Calculated properties

Q: What does LAK on r2SCAN geometries give for an O atom (bonded to 1 In and 2 Zn; 3.25 Å from the defect) at interstitial H (charge -1; as a hydroxyl; nearest metals Zn at 2.5 Å, Zn at 2.5 Å, In at 2.6 Å, Ga at 2.7 Å and Ga at 2.9 Å) in low-density amorphous InGaZnO₄ (5.53 g/cm³) (remark: such values missed their lab check; a learned potential made the glass; metals trap two of the electrons, and in HSE06 such forms are almost never as stable as charge +1)?
A: The ¹⁷O C_Q is 2.90 MHz.